{"compound": "Ga7 Mg1", "space_group": "Fm-3m", "method": "r2SCAN", "Ga 4s projected DOS at the Fermi level (states/eV per Ga atom)": 0.13, "Ga 4p projected DOS at the Fermi level (states/eV per Ga atom)": 0.27}
{"compound": "KTlCuCl3", "space_group": "Cmcm", "method": "r2SCAN+rVV10 shifted to the HSE06 gap", "a-axis refractive index at 589 nm": 1.98, "refractive index n along [010] at λ = 589 nm": 1.99, "RI at 589 nm (along c)": 2.01}
{"compound": "Br6 Cs1 Hf1 Na1", "space_group": "P-31c", "method": "r2SCAN+rVV10", "effective mass of holes in the a–b plane [m_0]": 16, "c-axis hole effective mass [m_0]": 41}
{"compound": "Cu2 Ge2 Hf1 Sc1", "space_group": "P3m1", "method": "r2SCAN", "magnitude of e²qQ/h at the Hf site [MHz]": 964, "position of the highest-frequency peak in the hafnium NQR spectrum [MHz]": 207}
{"compound": "Ag2 Ba3 Si4", "space_group": "C2/m", "method": "r2SCAN", "total magnetic moment per atom [Bohr magnetons per atom]": 0.04}
{"compound": "Ca1 Co1 Fe1 La1 O6", "space_group": "Pc", "method": "r2SCAN+U", "μ0M [T]": 0.63}
{"compound": "Ag1 Eu1", "space_group": "Pnma", "system": "Mössbauer signal from 151Eu nuclei", "method": "r2SCAN", "Eu isomer shift δ (vs. EuF3) [mm/s]": -7.3, "signed quadrupole coupling constant (QCC) of Eu [mm/s]": 7.15, "Vzz(Eu) [×10²¹ V/m²]": 5.69, "asymmetry parameter η of the Eu EFG tensor": 0.62}
{"compound": "FrHTe", "space_group": "Amm2", "method": "r2SCAN with spin–orbit coupling", "energy separation of the spin-split valence bands [meV]": 13, "valence-band spin-splitting strength αv [eV Å]": 0.13, "spin splitting of the conduction band [meV]": 9}
{"compound": "La1 Pt1 Sb1", "space_group": "P6_3/mmc", "method": "r2SCAN+rVV10", "ε″ (interband, 3 eV)": 12, "ε″ (interband, 5 eV)": 8.3}
{"compound": "As1 Mg1 Ru1", "space_group": "Pnma", "method": "r2SCAN", "ε′(633 nm)": 5.4, "dielectric loss factor ε″ at 633 nm wavelength": 17}
{"compound": "Mo1 V1 Zn4", "space_group": "F-43m", "method": "r2SCAN", "mean atomic volume [Å³/atom]": 13.9}
{"compound": "TiCoNiGe", "space_group": "I-4m2", "method": "r2SCAN", "slope of ln(magnetic moment) vs. ln(volume)": 1.89, "hydrostatic bulk modulus [GPa]": 185}
{"compound": "MnZrSe3", "space_group": "P21/m", "method": "r2SCAN+rVV10", "average Bader charge of Mn [e]": 1.16, "average Bader charge of Zr [e]": 2.01, "average Bader charge of Se [e]": -1.06}
{"compound": "Ag1 C3 Ti4", "space_group": "P6_3/mmc", "method": "r2SCAN", "average Bader charge of Ti [e]": 1.65, "average Bader charge of Ag [e]": -0.86, "average Bader charge of C [e]": -1.91}
{"compound": "Co3 Ga1", "space_group": "P6_3/mmc", "method": "r2SCAN", "average Bader charge of Co [e]": -0.04, "average Bader charge of Ga [e]": 0.13}
{"compound": "Be1 Se2 Zn1", "space_group": "Pna2_1", "method": "GW (G0W0 from r2SCAN)", "calculated minimum direct energy gap [eV]": 4.12, "Z(VBM)": 0.80, "CBM quasiparticle weight Z": 0.81, "calculated energy gap including spin-orbit interaction [eV]": 4.00, "calculated Eg^dir (with SOC) [eV]": 4.00}
{"compound": "Cs2AgBiCl6 double perovskite", "space_group": "Fm-3m", "method": "HSE06", "calculated minimum direct energy gap [eV]": 3.83, "calculated energy gap including spin-orbit interaction [eV]": 2.27, "calculated Eg^dir (with SOC) [eV]": 2.76, "expt.": "band gap 2.77 eV (double perovskite)"}
{"compound": "H1 N1 Ra2", "space_group": "P-3m1", "method": "r2SCAN+rVV10", "⟨V_Bader⟩(Ra) [Å^3]": 32.2, "⟨V_Bader⟩(N) [Å^3]": 19.3, "⟨V_Bader⟩(H) [Å^3]": 14.9}
{"compound": "Ba3YIr2O9", "space_group": "P63/mmc", "system": "193Ir Mössbauer spectrum", "method": "r2SCAN", "Ir isomer shift δ (vs. Ir metal) [mm/s]": -0.36}
{"compound": "HfCu2Zn3", "space_group": "P63/mmc", "method": "r2SCAN", "shortest Cu–Zn distance [Å]": 2.46, "nearest-neighbour spacing d(Zn–Zn) [Å]": 2.62, "shortest Hf–Cu distance [Å]": 2.73}
{"compound": "ScPtZn3", "space_group": "P21/m", "method": "r2SCAN", "ε″ (interband, 3 eV)": 14, "ε″ (interband, 5 eV)": 9.1}
{"compound": "Ag1 Co1 Ti2", "space_group": "P4/mmm", "method": "r2SCAN", "bare conduction-electron plasma energy Ep [eV]": 4.25, "smallest eigenvalue of the unscreened plasma frequency tensor [eV]": 3.78, "first (lowest) plasmon energy [eV]": 12.96, "localised surface plasmon Q factor (−ε1/ε2) for 633 nm light": 0.01, "solar-weighted absorptance of an optically thick sample [%]": 43, "T_vis of a 10 nm film [%]": 29}
{"compound": "Ag1 Cl6 Cu1 Tl2", "space_group": "I4/mmm", "method": "r2SCAN+U+rVV10", "D(EF) with spin-orbit interaction [per eV per atom]": 0.16}
{"compound": "C14H14N2S3", "space_group": "P-1", "method": "r2SCAN+rVV10 shifted to the HSE06 gap", "calculated optical absorption onset relative to Eg [eV]": 0.06, "E_onset (direct absorption, α = 10/μm) [eV]": 2.95, "absorption coefficient at 589 nm from direct transitions [per μm]": 0.00, "photovoltaic efficiency limit of a 0.5 μm film from direct optical transitions [%]": 5.5}